RPBE + transition-state theory with a kT/h prefactor predicts that a Ga dangling bond back-bonded to three N atoms near the interface of SiO2 on the polar faces of GaN (0.7 Å into the GaN from interface 1, the Ga face, (0001), of GaN against SiO2, total charge 0, reaction: among the atoms of Ga-Cl + H2O, a step that breaks Ga-O, Ga-O and Ga-Cl and forms Ga-Cl, Ga-O and Ga-O) (remark: one path at one site in one model; a more direct path may be much lower; not checked against measurements) has a lg k_f at 125 °C, k_f in s⁻¹ of -2.8, a lg k_f at 400 °C, k_f in s⁻¹ of 3.9, a log10 of the reverse rate per second at 125 °C of -6.3 and a log10 of the reverse rate per second at 400 °C of 1.8.